First-principles data

We ran DFT-PBEsol on Sr4Li3AgTe4F4 [I-42m] and found that its conduction-band effective mass is 0.29 m_e.

We ran DFT-PBEsol on Mg4Zn3CdSe8 [C2] and found that its conduction-band effective mass is 0.14 m_e.

We ran DFT-PBEsol on In₄Ta₂O₁₁ [P-1] (on the lattice of Bi4Ta2O11) and found that its conduction-band effective mass is 0.34 m_e.

When CS2 [P42/mnm] (+0.75% biaxial strain in the (001) plane) is calculated with DFT (LDA), the conduction-band effective mass is 0.83 m_e.

We ran DFT-HSE06 on HfTi₃O₈ [Immm] (+0.8% uniaxial strain along [100]) and found that its conduction-band effective mass is 1.01 m_e.

We ran mTASK on C₁₀H₄Cl₂N₂S [P-1] (remark: doubtful) and found that its conduction-band effective mass is 3.55 m_e.

We ran DFT-PBEsol on GaAl₄N₅ [Imm2] (remark: doubtful) and found that its conduction-band effective mass is 0.37 m_e.

When Na₂FeC₅N₆H₄O₃ [Pnnm] (-3% biaxial strain in the (001) plane) is calculated with DFT-HSE06, the conduction-band effective mass is 9.24 m_e.

In the lab, unstrained ZnS (phase not stated) shows an electron mass of 0.28 m_e (at Γ). We ran DFT-HSE06 on 15R-ZnS [R3m] (+1.5% uniaxial strain along [0001], other dimensions held) and found that its conduction-band effective mass is 0.20 m_e.

We ran r2SCAN+rVV10 on C₉H₅N [P-1] (-0.75% biaxial strain in the (001) plane) (remark: doubtful) and found that its conduction-band effective mass is 1.30 m_e.

When dinitrogen oxide [Pnma] (at 6 GPa) is calculated with GLLB-SC (remark: doubtful), the conduction-band effective mass is 3.58 m_e.

Measurements on unstrained BaO (phase not stated) find an electron mass of 0.86 m_e (500 to 700 K, polaron, Hall mobility). We ran WC on rock-salt baria (+3% shear strain between [001] and [110]) (remark: doubtful) and found that its conduction-band effective mass is 0.50 m_e.

When LaY₃Hf₄O₁₄ [R-3m] (-0.5% biaxial strain in the (0001) plane) is calculated with DFT-PBEsol, the conduction-band effective mass is 0.65 m_e.

We ran DFT-PBEsol on Rb₄HfS₄ [I-42m] and found that its conduction-band effective mass is 0.58 m_e.

We ran optB88-vdW on Hf2PtS6 [C2/m] (at 6 GPa) (remark: doubtful) and found that its conduction-band effective mass is 0.42 m_e.

When SrTaSbO6 [P312] is calculated with DFT-HSE06, the conduction-band effective mass is 0.58 m_e.